DFT results

We ran PET-OMat-S (machine-learned potential) on trigonal Hg-Pd-Cu compound HgPd2Cu3 (space group P-3m1) (remark: doubtful: the cell and its end members may not have kept one structure) and found that its mixing energy relative to PdCu and HgCu in the Pm-3m structure is -33.15 meV atom⁻¹.